formula & space group & case & theory & remark & result \\
\hline
ZrAl & Cmcm, no. 63 & Zr excess of 0.2 at.% & r2SCAN + transition-state theory with r2SCAN vibrations & this method missed its lab check on diffusion in compounds; a lower path may exist & Arrhenius activation energy of the a-axis net-transport diffusion coefficient (not the tracer one) of Zr at 300 °C 2.98 eV; log₁₀ of the a-axis Zr diffusivity for net mass transport (not the tracer diffusivity) in cm²/s at 100 °C -44.4; log₁₀ of the a-axis Zr diffusivity for net mass transport (not the tracer diffusivity) in cm²/s at 300 °C -30.3; log₁₀ of the a-axis Zr diffusivity for net mass transport (not the tracer diffusivity) in cm²/s at 400 °C -26.4; pre-exponential term D$_{0}$ of Zr diffusion along [100] (net transport, not tracer) 8e-05 cm²/s; ΔV* for Zr diffusion ∥ a (net transport, not tracer) 0.61 atomic volumes \\
ZrSi & Cmcm, no. 63 & Zr excess of 0.2 at.% & RPBE + transition-state theory with r2SCAN vibrations & the same calculation in r2SCAN missed its lab check on diffusion in compounds; a lower path may exist & Arrhenius activation energy of the a-axis net-transport diffusion coefficient (not the tracer one) of Zr at 300 °C 3.72 eV; log₁₀ of the a-axis Zr diffusivity for net mass transport (not the tracer diffusivity) in cm²/s at 100 °C -53.1; log₁₀ of the a-axis Zr diffusivity for net mass transport (not the tracer diffusivity) in cm²/s at 300 °C -35.5; log₁₀ of the a-axis Zr diffusivity for net mass transport (not the tracer diffusivity) in cm²/s at 400 °C -30.6 \\
Al3Zr & I4/mmm & 0.2 at.% excess Zr, D023 structure & r2SCAN + transition-state theory with r2SCAN vibrations & this method missed its lab check on diffusion in compounds; may not be converged with the cell's size; a lower path may exist & E$_{a}$ of Zr net-transport diffusivity (not tracer) at 300 °C, ∥ c 3.46 eV; lg D of Zr parallel to c at 100 °C, mass-transport diffusivity rather than tracer diffusivity, D in cm² s⁻¹ -49.9; lg D of Zr parallel to c at 300 °C, mass-transport diffusivity rather than tracer diffusivity, D in cm² s⁻¹ -33.6; lg D of Zr parallel to c at 400 °C, mass-transport diffusivity rather than tracer diffusivity, D in cm² s⁻¹ -29.1; c-axis diffusion prefactor D$_{0}$ for net mass transport of Zr (non-tracer) 0.0006 cm²/s; c-axis diffusion activation volume of Zr for net transport, not tracer diffusion 1.01 atomic volumes \\
ZrSi$_{2}$ & Cmcm, no. 63 & stoichiometric composition & RPBE + transition-state theory with r2SCAN vibrations & the same calculation in r2SCAN missed its lab check on diffusion in compounds; a lower path may exist & Arrhenius activation energy of the a-axis net-transport diffusion coefficient (not the tracer one) of Zr at 300 °C 4.35 eV; log₁₀ of the a-axis Zr diffusivity for net mass transport (not the tracer diffusivity) in cm²/s at 100 °C -58.4; log₁₀ of the a-axis Zr diffusivity for net mass transport (not the tracer diffusivity) in cm²/s at 300 °C -37.9; log₁₀ of the a-axis Zr diffusivity for net mass transport (not the tracer diffusivity) in cm²/s at 400 °C -32.2 \\
Zr$_{4}$Al$_{3}$ & P6/mmm, no. 191 & Zr excess of 0.2 at.% & r2SCAN + transition-state theory with r2SCAN vibrations & this method missed its lab check on diffusion in compounds; leaves out a mechanism that could be faster; a lower path may exist & E$_{a}$ of Zr net-transport diffusivity (not tracer) at 300 °C, ∥ c 3.31 eV; lg D of Zr parallel to c at 100 °C, mass-transport diffusivity rather than tracer diffusivity, D in cm² s⁻¹ -44.9; lg D of Zr parallel to c at 300 °C, mass-transport diffusivity rather than tracer diffusivity, D in cm² s⁻¹ -29.3; lg D of Zr parallel to c at 400 °C, mass-transport diffusivity rather than tracer diffusivity, D in cm² s⁻¹ -24.9; c-axis diffusion prefactor D$_{0}$ for net mass transport of Zr (non-tracer) 0.8 cm²/s; c-axis diffusion activation volume of Zr for net transport, not tracer diffusion 0.51 atomic volumes \\